{"compound": "As4 Cd2 Mg1 Zn1", "space_group": "P2_1, no. 4", "method": "r2SCAN", "net magnetization [μ_B/atom]": 0.00}
{"compound": "As1 Hf1 Te1 Zr1", "space_group": "R3m, no. 160", "method": "r2SCAN+rVV10", "net magnetization [μ_B/atom]": 0.00}